Within r2SCAN, RhPt₂P₆ (Pbca) is found to have a theoretical density of 8.07 g/cm³, an energy above the convex hull of competing phases of 53 meV atom⁻¹, a cohesive energy of 4.84 eV/atom and a density of states at the Fermi level of 0.41 per eV per atom.